Task: estimate the HSE06 result for the (001) surface of Rh3Ni2CuAl6 in C2/m (12.4 Å film).
Answer: work function 4.9 eV